{"formula": "Br8CrK3Rb3", "sg": "C2/m", "xc": "r2SCAN+U+rVV10", "electrons per atom (filled shells, Rb 4p)": 6.0, "band centre from the valence band top (filled shells, Rb 4p) [eV]": -10.66, "electrons per atom (filled shells, K 3p)": 6.0, "band centre from the valence band top (filled shells, K 3p) [eV]": -13.32, "electrons per atom (filled shells, Cr 3d)": 4.6, "band centre from the valence band top (filled shells, Cr 3d) [eV]": -1.75}